{"formula": "ordered PbSn2Te0.5S0.5Se2", "sg": "Cmmm, orthorhombic", "xc": "r2SCAN meta-GGA", "remark": "doubtful: the cell and its end members may not have kept one structure", "energy of mixing from PbSn2SSe2 and PbSn2TeSe2 in the I4/mmm structure [meV/atom]": 12.40}